We ran HISS on an indium dangling bond with two P neighbours and one O neighbour plus an added F atom, near an Al2O3/InP(001) (In-terminated) interface (0.3 Å inside InP from interface 2, where its bottom cation-terminated (001) surface meets Al2O3) (remark: one site in one model; the site was built around H, so may be tight; a lower structure may be missing; the passivant also bonds to other atoms; not checked against measurements) and found that its E_b(F) at constant q = 0 (vs. free F atom, E_b > 0 means bound) is 5.71 eV.